Calculated properties

LiMg₂Ir₃Ni₃Ga₃ (space group #44) by AM05 (remark: doubtful: it includes the strain energy of another functional's geometry) → alloy formation enthalpy from the F4̄3m parent compounds MgIrNiGa and LiIrNiGa -4.176 meV/atom